## TiIr3(110) (Pm-3m)/cadmium fluoride (110) (Fm-3m) interface
r2SCAN+rVV10 with HSE06 band edges results
remark: this method failed a lab check: a barrier's change between two metals on one substrate
n-SBH: 1.53 eV
p-SBH: 3.69 eV

## Ta2GaC(0001) (P63/mmc)/cadmium telluride (110) (F-43m) interface
r2SCAN+rVV10 with HSE06 band edges results
remark: this method failed a lab check: a barrier's change between two metals on one substrate
n-SBH: -0.212 eV
p-SBH: 1.50 eV

## Hf5Ge3 contact on SiGe(100)
r2SCAN with HSE06 band edges results
n-SBH: 0.547 eV
p-SBH: 0.487 eV

## P63/mmc Zr(0001) on F-43m InSb(111)A
r2SCAN+rVV10 with HSE06 band edges results
remark: this method failed a lab check: a barrier's change between two metals on one substrate
n-SBH: 0.0147 eV
p-SBH: 0.0741 eV

## P42/mnm RuO2(100) on R-3m SrCN2(01-12)
r2SCAN+rVV10 with HSE06 band edges results
remark: this method failed a lab check: a barrier's change between two metals on one substrate
n-SBH: 3.00 eV
p-SBH: 1.40 eV

## actinium(100) (Fm-3m)/NaInSe2(10-14) (R-3m) interface
r2SCAN+rVV10 with HSE06 band edges results
remark: this method failed a lab check: a barrier's change between two metals on one substrate
n-SBH: 0.00908 eV
p-SBH: 1.77 eV

## Im-3m Ta(111) on Fm-3m SrF2(111)
r2SCAN+rVV10 with HSE06 band edges results
remark: this method failed a lab check: a barrier's change between two metals on one substrate
n-SBH: 1.78 eV
p-SBH: 7.30 eV

## Pnma SrRuO3(010) on I-42d CuBSe2(101)
r2SCAN+rVV10 with HSE06 band edges results
remark: this method failed a lab check: a barrier's change between two metals on one substrate
n-SBH: 1.79 eV
p-SBH: 0.558 eV

## Fm-3m Ir(100) on F-43m InAs(100)
r2SCAN+rVV10 with HSE06 band edges results
remark: this method failed a lab check: a barrier's change between two metals on one substrate
n-SBH: 0.103 eV
p-SBH: 0.188 eV

## Fm-3m Ag(111) on C2/c CaAl4O7(11-1)
r2SCAN+rVV10 with HSE06 band edges results
remark: this method failed a lab check: a barrier's change between two metals on one substrate
n-SBH: 2.95 eV
p-SBH: 2.93 eV

## single-layer palladium diselenide supported on hafnium nitride (100)
r2SCAN+rVV10 with HSE06 band edges results
remark: the sheet didn't stay whole; this method failed a lab check: a barrier's change between two contacts, against spectra
n-SBH: 1.11 eV
p-SBH: 1.14 eV

## Pd3Sn(111) (Pm-3m)/ZnPtF6(01-12) (R-3) interface
r2SCAN+rVV10 with HSE06 band edges results
remark: this method failed a lab check: a barrier's change between two metals on one substrate
n-SBH: 0.683 eV
p-SBH: 3.58 eV

## cobalt(100) (Fm-3m)/manganese selenide (100) (Fm-3m) interface
r2SCAN+rVV10 with HSE06 band edges results
remark: this method failed a lab check: a barrier's change between two metals on one substrate
n-SBH: 1.07 eV
p-SBH: 1.13 eV

## palladium diarsenide (110) (Pa-3)/sodium hydride (100) (Fm-3m) interface
r2SCAN+rVV10 with HSE06 band edges results
remark: this method failed a lab check: a barrier's change between two metals on one substrate
n-SBH: 2.98 eV
p-SBH: 1.92 eV

## gadolinium monosilicide contact on aluminum arsenide (001)
r2SCAN with HSE06 band edges results
remark: this method failed a lab check: a barrier's change between two contacts on one III–V crystal; this method failed a lab check: a barrier's change between two nitrides or other such compounds on Si or Ge; 4f levels left out
n-SBH: 0.391 eV
p-SBH: 1.60 eV

## nickel germanide contact on In2AsP(001)
r2SCAN with HSE06 band edges results
remark: this method failed a lab check: a barrier's change between two contacts on one III–V crystal; this method failed a lab check: a barrier's change between two nitrides or other such compounds on Si or Ge
n-SBH: -0.0228 eV
p-SBH: 0.774 eV

## gold(100) (Fm-3m)/indium antimonide (100) (F-43m) interface
r2SCAN+rVV10 with HSE06 band edges results
remark: this method failed a lab check: a barrier's change between two metals on one substrate
n-SBH: 0.0173 eV
p-SBH: 0.0715 eV
lab value: Au on InSb: Schottky barrier for electrons = 0.17 eV, Schottky barrier for holes = 0 eV (interface Fermi level relative to valence band maximum)

## monolayer MoSe2 on Ca2N
r2SCAN+rVV10 with HSE06 band edges results
remark: this method failed a lab check: a barrier's change between two contacts, against spectra
n-SBH: 0.534 eV
p-SBH: 1.27 eV

## single-layer WSSe (S side down) supported on niobium disulfide
r2SCAN+rVV10 with HSE06 band edges results
remark: this method failed a lab check: a barrier's change between two contacts, against spectra
n-SBH: 1.77 eV
p-SBH: 0.160 eV

## molybdenum(111) (Im-3m)/manganese titanate (0001) (R-3) interface
r2SCAN+rVV10 with HSE06 band edges results
remark: this method failed a lab check: a barrier's change between two metals on one substrate
n-SBH: 0.990 eV
p-SBH: 2.37 eV

## chrome carbide (001) (Pnma)/cadmium sulfide (110) (F-43m) interface
r2SCAN+rVV10 with HSE06 band edges results
remark: this method failed a lab check: a barrier's change between two metals on one substrate
n-SBH: -0.0576 eV
p-SBH: 2.17 eV

## carbon(0001) (P63/mmc)/barium disilicate (100) (Pnma) interface
r2SCAN+rVV10 with HSE06 band edges results
remark: this method failed a lab check: a barrier's change between two metals on one substrate
n-SBH: 5.01 eV
p-SBH: 1.67 eV

## Zr on BeTe(001)
r2SCAN with HSE06 band edges results
remark: this method failed a lab check: a barrier's change between two contacts on one III–V crystal; this method failed a lab check: a barrier's change between two nitrides or other such compounds on Si or Ge
n-SBH: 1.89 eV
p-SBH: 0.522 eV

## BaNb4O6(001) (P4/mmm)/copper gallium telluride (110) (I-42d) interface
r2SCAN+rVV10 with HSE06 band edges results
remark: this method failed a lab check: a barrier's change between two metals on one substrate
n-SBH: 0.567 eV
p-SBH: 0.632 eV

## TmIn3(100) (Pm-3m)/strontium selenide (100) (Fm-3m) interface
r2SCAN+rVV10 with HSE06 band edges results
remark: this method failed a lab check: a barrier's change between two metals on one substrate; 4f levels left out
n-SBH: 0.334 eV
p-SBH: 2.61 eV

## Fm-3m Ag(110) on I-42d ZnSiAs2(101)
r2SCAN+rVV10 with HSE06 band edges results
remark: this method failed a lab check: a barrier's change between two metals on one substrate
n-SBH: 1.33 eV
p-SBH: 0.365 eV

## nickel monoaluminide contact on gallium arsenide (110)
r2SCAN with HSE06 band edges results
remark: this method failed a lab check: a barrier's change between two contacts on one III–V crystal; this method failed a lab check: a barrier's change between two nitrides or other such compounds on Si or Ge
n-SBH: 0.632 eV
p-SBH: 0.593 eV
lab value: NiAl on GaAs: Schottky barrier for electrons = 0.73 eV (n-type)

## iridium(111) (Fm-3m)/lanthanum aluminate (0001) (R-3c) interface, fit 3
r2SCAN+rVV10 with HSE06 band edges results
remark: this method failed a lab check: a barrier's change between two metals on one substrate
n-SBH: 1.70 eV
p-SBH: 3.54 eV

## tin(110) (I41/amd)/SrZnF4(101) (I41/a) interface
r2SCAN+rVV10 with HSE06 band edges results
remark: this method failed a lab check: a barrier's change between two metals on one substrate
n-SBH: 2.61 eV
p-SBH: 5.05 eV

## dysprosium(0001) (P63/mmc)/dysprosium oxide (110) (Ia-3) interface
r2SCAN+rVV10 with HSE06 band edges results
remark: this method failed a lab check: a barrier's change between two metals on one substrate; 4f levels left out
n-SBH: 0.793 eV
p-SBH: 4.70 eV

## chromium monosilicide contact on indium phosphide (100)
r2SCAN with HSE06 band edges results
remark: this method failed a lab check: a barrier's change between two contacts on one III–V crystal; this method failed a lab check: a barrier's change between two nitrides or other such compounds on Si or Ge
n-SBH: 0.309 eV
p-SBH: 1.03 eV

## NdGa2(10-12) (P6/mmm)/lanthanum copper oxyselenide (100) (P4/nmm) interface
r2SCAN+rVV10 with HSE06 band edges results
remark: this method failed a lab check: a barrier's change between two metals on one substrate; 4f levels left out
n-SBH: 1.04 eV
p-SBH: 1.58 eV